Calculated properties

compound & symmetry & case & functional & remark & result & lab value \\
\hline
Pb2ZrSiO6 & Amm2 & - & DFT (PBEsol) & - & electron effective mass m* 0.28 mₑ & - \\
K$_2$MgHfO$_4$ & C2/m & under uniaxial strain of +2% in the [001] direction & revPBE & - & electron effective mass m* 0.81 mₑ & - \\
Td-tungsten diselenide & - & - & r2SCAN+rVV10 & doubtful: it includes the strain energy of another functional's geometry & formation energy -0.50 eV per atom & WSe2 (P63/mmc): formation enthalpy = -185.5 kJ/mol (powder, 298.15 K, fluorine combustion calorimetry) \\
WMoS4 & R3m & +2.25% biaxial strain in the (0001) plane, other dimensions held & PBE+D3(BJ) & - & hole eff. mass (directional harmonic avg.) 0.605 mₑ; E$_{strained}$ − E$_{unstrained}$ 15.13 meV/atom; average in-plane stress (σ$_{xx}$ + σ$_{yy}$)/2 (tensile > 0) 6.178 GPa & - \\
GeSi3O8 & Cmmm & -0.8% biaxial strain in the (001) plane & rev-vdW-DF2 & - & calculated electronic band gap 3.94 eV & - \\
cobalt(II) telluride (CoTe) & P6$_3$/mmc & pressure: 1 GPa & DFT (PBE) & - & density of states N(E) averaged over approximately E$_F$ ± 0.2 eV 0.789 states/eV per atom; mean carrier speed at the Fermi energy 3.710 10⁵ m/s & - \\
BaCaYNbO6 & F-43m & - & DFT (PBE) & - & a 8.425 angstrom; volumetric mass density 5.056 g/cm3; mean NN distance 2.214 angstrom & - \\
Mo$_2$S$_2$SeTe & P3m1 & under uniaxial strain of -2% in the [0001] direction & PBE+D3(BJ) & - & calculated electronic band gap 0.20 eV & - \\
MgSiPAs & R3m & - & PBE+D3(BJ) & - & mean atomic volume 22.2 Å^3/atom & - \\
In$_3$GaScN$_5$ & R3m & - & PET-OMat-S (machine-learned potential) & - & formation energy -0.37 eV per atom & - \\
TaVO4 & Cmmm & - & PET-OMat-S (machine-learned potential) & - & mean atomic volume 11.5 Å^3/atom & - \\
CoNi$_2$Cu & P3m1 & - & MACE-MPA-0 (machine-learned potential) & without LO-TO splitting & highest-frequency Γ mode without LO–TO splitting 273 cm⁻¹ & - \\
Cd$_2$I$_3$Cl & R$\bar{3}$m & +1.6% (0001) biaxial strain & vdW-DF-cx & - & electron effective mass m* 0.44 mₑ & - \\
magnesium metasilicate (MgSiO$_3$) & Pbcn & - & DFT-LDA & - & formation energy -3.19 eV per atom & formation enthalpy = -1544 kJ/mol (Pbcn, 298 K) \\
Na3SbO3 & I-43m & at 3 GPa & HSE06@PBE & - & calculated minimum direct energy gap 4.089 eV & - \\
germanium monosulfide (GeS) & - & two-dimensional crystal & HSE06 hybrid DFT & - & ionization potential (IP) 5.51 eV & - \\